According to DFT (r2SCAN), a (110)-oriented surface of tetragonal HfSr₂GeO₆ [P4/mmm] (top layer half a layer of O, then Sr₂HfGeO₂, from the bulk band edges) has an EA of 3.76 eV.

According to r2SCAN+U, a (010)-oriented surface of orthorhombic VCrO₄ (top layer half a layer of Cr, then 2 O, from the bulk band edges) has an EA of 5.52 eV.

According to hybrid DFT (HSE06), the (10-11) surface of Li8PtO6 [R-3] (ending in Li over O, from the bulk band edges) has an EA of 0.66 eV.

At the r2SCAN+U level, the (011) surface of Sr(VO)2(AsO4)2 [P212121] (ending in OAs (out of OAs2) over 2 O (out of O5As) and OAs, from the bulk band edges) shows an EA of 5.32 eV.

At the hybrid DFT (HSE06) level, the (011) surface of Sb2F7 [P21/m] (ending in half a plane of F over half a plane of F and F, from the bulk band edges) shows an EA of 3.91 eV.

According to hybrid DFT (HSE06), a (101̄7)-oriented surface of rhombohedral BiCaO₃ [R3] (top layer Bi, then O, from the bulk band edges) has an EA of 3.26 eV.

At the hybrid DFT (HSE06) level, the (100) surface of Ba2YTaO6 [Fm-3m] (ending in O over 2 Ba, from the bulk band edges) shows an EA of -0.01 eV.

According to r2SCAN+U, a (110)-oriented surface of tetragonal V₂MgO₄ [I4₁/a] (top layer half a layer of Mg, then V₂O₄, pattern: 1 of 2 that end so, from the bulk band edges) has an EA of 2.77 eV.

At the r2SCAN+rVV10 level, a (010)-oriented surface of monoclinic CdHg₂S₃ [Cc] (top layer Hg₂S₂, then HgCdS₂, from the bulk band edges) shows an EA of 5.71 eV.

According to r2SCAN+U, a (101̄)-oriented surface of monoclinic V₄BaO₉ [P2/c] (top layer O, then O, from the bulk band edges) has an EA of 4.64 eV.

At the hybrid DFT (HSE06) level, a (001)-oriented surface of triclinic Y₁₁Gd₅O₂₄ [P1] (top layer Y₃O₄, then GdO₂, from the bulk band edges) shows an EA of 0.23 eV.

According to hybrid DFT (HSE06), the (110) surface of Ag2MgInF7 [Imma] (ending in half a plane of F over F and 2 F, from the bulk band edges) has an EA of 4.55 eV.

According to hybrid DFT (HSE06), a (100)-oriented surface of orthorhombic InCuS₂ [Pna2₁] (top layer CuInS, then S, from the bulk band edges) has an EA of 4.55 eV. Experimentally, InCuS2 (chalcopyrite, I-42d) has an electron affinity of 4.04 eV.

According to r2SCAN+rVV10, a (001)-oriented surface of triclinic C₅H₅CoN₅O₃ [P1̄] (top layer H, then HO, from the bulk band edges) has an EA of 3.57 eV.

At the DFT (r2SCAN) level, a (011)-oriented surface of triclinic AuCuF₅ [P1̄] (top layer F, then F and CuAuF, from the bulk band edges) shows an EA of 7.03 eV.

At the DFT (r2SCAN) level, a (110)-oriented surface of cubic double perovskite BiKRb₂F₆ (top layer 2 F, then Rb₂KBiF₂, from the bulk band edges) shows an EA of 0.66 eV.

At the hybrid DFT (HSE06) level, a (001)-oriented surface of orthorhombic CdPb₆TeO₁₀ [C222₁] (top layer half a layer of O, then O and PbTe, from the bulk band edges) shows an EA of 3.75 eV.

At the r2SCAN+rVV10 level, the (100) surface of NH4AgMoS4 [I-4] (ending in S over S and H, from the bulk band edges) shows an EA of 4.68 eV.

According to hybrid DFT (HSE06), the (001) surface of BaV2(P2O7)2 [P-1] (ending in O over PO, from the bulk band edges) has an EA of 5.65 eV.

At the DFT (r2SCAN) level, a (103)-oriented surface of tetragonal CdCu₂SiSe₄ [I4̄2m] (top layer Cu, then Se, from the bulk band edges) shows an EA of 4.32 eV.

According to DFT (r2SCAN), a (110)-oriented surface of monoclinic Zn₆Ba₃Si₄TeO₂₀ [C2/m] (top layer O (out of ZnO), then Te, O, ZnO and O, from the bulk band edges) has an EA of 2.59 eV.

According to DFT (r2SCAN), a (001)-oriented surface of double perovskite IrPr₂NaO₆ (top layer 0.5 O (out of 2 O), then PrO, PrO, 2 O, NaIr, 2 O, PrO, PrO, 2 O and NaIr, from the bulk band edges) (remark: 4f levels left out) has an EA of 4.33 eV.

At the DFT (r2SCAN) level, the (001) surface of La2Si3O9 [C2/m] (ending in half a plane of O over 2 O and Si, from the bulk band edges) shows an EA of 1.86 eV.

According to DFT (r2SCAN), a (110)-oriented surface of tetragonal ZnBa₂O₂F₂ [I4/mmm] (top layer half a layer of O, then Ba₂ZnF₂, from the bulk band edges) has an EA of 1.92 eV.